First-principles data

compound  space group  case  theory  remark  result
Ba<sub>2</sub>Bi<sub>2</sub>O<sub>5</sub>  P2<sub>1</sub>/c, monoclinic  (001) plane strained biaxially by -2.4%  r2SCAN meta-GGA  -  computed band gap 2.47 eV
Ag<sub>5</sub>CuSn<sub>2</sub>  Pmm2, orthorhombic  (100) plane strained biaxially by -3%  DFT (PBE)  -  volume per atom 18.2 Å3/atom
Hg<sub>2</sub>ZnSe<sub>2</sub>Te  Immm, orthorhombic  in the unit cell of Cd<sub>2</sub>ZnSe<sub>2</sub>Te  DFT (PBEsol)  -  density of states N(E) averaged over approximately E<sub>F</sub> ± 0.2 eV 0.454 states/eV per atom
rock-salt AgF  -  uniaxial strain ε = -2.4% along [001]  optB88-vdW  doubtful  density of states N(E) averaged over approximately E<sub>F</sub> ± 0.2 eV 0.138 states/eV per atom
MnFeNi<sub>6</sub>  P4/mmm, tetragonal  +3.6% uniaxial deformation along [001], cell otherwise fixed  DFT (PBE)  -  mean nearest-neighbor separation 2.501 Å; minimum first-shell distance around Fe 2.513 Å; maximum first-shell bond length around iron 2.549 Å
Co<sub>5</sub>AgF<sub>12</sub>  Cmmm, orthorhombic  -  PBE+U  -  volume per atom 12.5 Å3/atom
CuAu-ordered In<sub>0.5</sub>Ga<sub>0.5</sub>P  -  -  DFT (PBE)  -  lowest ω<sub>opt</sub>(Γ) (< 0 if imaginary) 80.64 cm-1
SnGeSTe  Cm, monoclinic  uniaxial strain ε = -2% along [010]  WC  -  computed band gap 0.33 eV
ordered Sn<sub>0.3</sub>Ge<sub>0.4</sub>Si<sub>0.3</sub>  Cm, monoclinic  (001) plane strained biaxially by -1%  r2SCAN meta-GGA  -  length of lattice vector a 13.61 Å; b-axis length 4.088 Å; c-axis lattice parameter 10.13 Å; density 4.908 g/cm^3; mean nearest-neighbor separation 2.467 Å; minimum first-shell distance around Sn 2.554 Å
Ti<sub>2</sub>MoIrSi<sub>4</sub>  Pm, monoclinic  (001) plane strained biaxially by -4.5%  optB88-vdW  doubtful: the average over energy may be far from the value at the Fermi level itself, and can even change the other way  density of states N(E) averaged over approximately E<sub>F</sub> ± 0.2 eV 0.492 states/eV per atom
Pb2SSe  Pmm2  +1% uniaxial strain along [010], other dimensions held  DFT (PBE)  -  strain energy 0.939 meV atom⁻¹; uniaxial stress (+ tensile, − compressive) 1.075 GPa
ScSbSeTe<sub>2</sub>  -  atomically thin sheet  HSE06 hybrid DFT  doubtful  E<sub>vac</sub> − E<sub>VBM</sub> 6.24 eV
HfSnSe<sub>2</sub>Te<sub>2</sub>  Pm, monoclinic  (100) plane strained biaxially by -1.2%  r2SCAN+D3(BJ)  -  volume per atom 29.0 Å3/atom
K4ZnP2  R-3m  -  DFT (PBEsol)  doubtful  ε<sub>∞</sub> (isotropic average) 4.730; polarization-averaged long-wavelength refractive index 2.175
HfZrSn<sub>2</sub>Se<sub>8</sub>  -  atomically thin sheet  DFT (PBEsol)  -  density of states N(E) averaged over approximately E<sub>F</sub> ± 0.2 eV 0.223 states/eV per atom
MgNiO<sub>2</sub>  P-3m1, trigonal  -  revPBE  -  highest spin moment of any atom 1.627 μ_B